Calculated properties

Task: estimate the HSE result for a neutral vacancy on the Sc sublattice (VSc) (10-fold site) in Ga$_{2}$AgSc$_{8}$ (space group C2/m) (relative to the pure elements, supercell of 33 atoms) (remark: doubtful: it includes the strain energy of another functional's geometry).
Answer: formation energy E$_{f}$ 0.29 eV

Q: What does SevenNet-0 (machine-learned potential) give for ZnCa$_{5}$O$_{6}$ (space group C2/m) (remark: without LO-TO splitting)?
A: The highest optical phonon frequency at Γ is 470 cm⁻¹.

Task: estimate the GGA-PBEsol result for a neutral Cu vacancy (7-fold site) in Y2Cu2GeSn (space group P3m1) (24-atom cell, from the pure elements).
Answer: formation energy E$_{f}$ 0.94 eV

Task: estimate the B1WC result for Sn4Ge4SeTe7 (space group P1).
Answer: calculated width of the largest electronic gap close to E$_{F}$ 0.857 eV and calculated HOMO-LUMO gap 0.857 eV

Task: estimate the LDA result for a Mn atom occupying a Li lattice site (MnLi) (6-fold site) in HgLi$_{4}$P$_{2}$ (space group R$\bar{3}$m) (1-in-16 replacement).
Answer: total spin moment per cell 4.067 μB and maximum local spin moment 3.534 μB

Q: What does HSEsol give for CuNiLaCa (010) (space group Amm2) (7.9 Å thick layer)?
A: The electronic density of states near the Fermi level (within about 0.2 eV) is 0.719 states/eV per atom.

Task: estimate the HSE result for a vanadium atom occupying a Mg lattice site in wurtzite magnesium telluride (space group P6$_{3}$mc) (1-in-18 replacement).
Answer: total spin moment per cell 3 μB and maximum local spin moment 2.626 μB

Task: estimate the HSE06@PBE result for the (010) surface of Ga2AlPAs2 (space group Imm2) (4.0 Å film).
Answer: calculated E$_{g}$ (direct) 2.484 eV

Q: What does EV93 give for CuLa$_{4}$Mg (101) (space group P4/mmm) (10.6 Å thick layer)?
A: The calculated E$_{gap}$ is 0.00 eV.

Task: estimate the r²SCAN result for a neutral vacancy on the Mg sublattice (VMg) (6-fold site) in Zn$_{2}$Mg$_{7}$Ca$_{3}$ (space group C2/m) (36-atom host supercell).
Answer: electronic density of states near the Fermi level (within about 0.4 eV) 0.564 states/eV per atom

Task: estimate the PET-MAD-S 1.6+D3(BJ) (machine-learned potential) result for WLa$_{2}$N$_{4}$ (space group Fddd).
Answer: Voigt–Reuss–Hill shear modulus 36.25 GPa, VRH-averaged elastic modulus E 99.22 GPa, Poisson's ratio (Voigt–Reuss–Hill average) 0.368, longitudinal sound speed in the polycrystalline material 4.878 km/s, transverse acoustic velocity v$_{T}$ in polycrystalline form 2.227 km/s and Debye characteristic temperature from elastic data 291.8 K

Task: estimate the BEEF-vdW result for AuKC$_{2}$ (110) (space group P4/mmm) (12.0 Å thick layer).
Answer: ionization potential (IP) 5.18 eV

Q: What does r²SCAN+D3(BJ) give for a neutral Sn interstitial in ZrSnS4 (space group C2/m) (36-atom cell)?
A: The displacement d$_{max}$ of the most displaced host atom is 0.599 angstrom.

Task: estimate the WC result for Cu$_{2}$Pd$_{6}$Ge (10$\bar{1}$0) (space group P$\bar{6}$2m) (18.8 Å thick layer).
Answer: vacuum work function 4.81 eV

Q: What does HSE give for NbTl$_{2}$CsTe$_{3}$Se (space group Cm)?
A: The density is 5.735 g/cm^3, the mean nearest-neighbour (NN) spacing is 2.849 angstrom, the lattice parameter along the a axis is 9.260 angstrom, the b-axis length is 12.17 angstrom, the c lattice constant is 7.225 angstrom and the conventional-cell β is 128.8 deg.

Task: estimate the MACE-MPA-0 (machine-learned potential) result for GaZnIr$_{2}$ (space group P4/mmm).
Answer: Voigt–Reuss–Hill shear modulus 85.13 GPa, VRH-averaged elastic modulus E 227.0 GPa, C$_{11}$ 322.7 GPa, C$_{12}$ 186.8 GPa, C$_{13}$ 183.2 GPa and C$_{33}$ 293.0 GPa